Simulation summary

With r2SCAN, we obtain for ZnSr₂TeO₆ in R3̄m a mean atomic volume of 13.2 Å³/atom.

With r2SCAN, we obtain for Na3Co2AlO6 in C2/m a ΔHf of -1.99 eV atom⁻¹.

Calculations on Ni₃Ca in R3̄m with PBEsol yield a magnetic moment per atom of 0.19 μB/atom.

Calculations on Ac2NiCrO6 in I4/m with r²SCAN+U yield a density of 8.95 g cm⁻³ and an energy above the convex hull of competing phases of -20 meV atom⁻¹.